Simulation summary

chalcopyrite Ga0.5Al0.5As was studied in r2SCAN, where its optical dielectric constant calculated with r2SCAN equals 9.64. monoclinic Cu2SiS3 was studied in r2SCAN, where its optical dielectric constant calculated with r2SCAN equals 7.88. Within r2SCAN, ilmenite-type LiAsO3 (R-3) is found to have an optical dielectric constant calculated with r2SCAN of 3.43. Within r2SCAN, BaNb4O11 (P6322) is found to have an optical dielectric constant calculated with r2SCAN of 5.72. Pd4Te3Cl4 (P-1) was studied in r2SCAN, where its optical dielectric constant calculated with r2SCAN equals 9.57. CdGa4As4Se (R3m) was studied in r2SCAN, where its optical dielectric constant calculated with r2SCAN equals 10.90. In2Se5 (C2/m) was studied in r2SCAN, where its optical dielectric constant calculated with r2SCAN equals 9.37. Within r2SCAN, CaSiP2 (P4_12_12) is found to have an optical dielectric constant calculated with r2SCAN of 8.59.